Calculated properties

r²SCAN+rVV10 predicts that the reaction SiMe2(NMe2)2 → C6H17N2Si* + H* (by C-H scission, with the H going to the surface's N; SiMe2(NMe2)2 = bis(dimethylamino)dimethylsilane) on bare TiN(100) (1.16 nm² cell) has a r(H–N) for the bond formed, product structure of 1.04 Å.
r²SCAN+rVV10 gives the reaction O-H* + BuCN → O-(BuCN·H)* (BuCN = pentanenitrile) on amorphous SiO2 with 4.1 OH/nm² (1.45 nm² surface unit cell) (remark: one patch of a glass that a learned potential made; the slab has a lower form) a r(H–N) for the bond formed, product structure of 1.02 Å and a r(C–O) for the bond formed, product structure of 1.40 Å.